compound; system; functional; remark; E_b(solute–V_Mo), neighbouring pair, positive for attraction [eV]; vacancy-hop activation energy relative to Mo self-diffusion (migration barrier difference minus binding energy) [eV]
Mo-site Ir in amorphous Mo₂C; mean over sites; r2SCAN; "not checked against measurements; a learned potential made the glass; some hops differ from the host atom's; sites were chosen for an easy hop of the host's atom"; 0.21; -0.26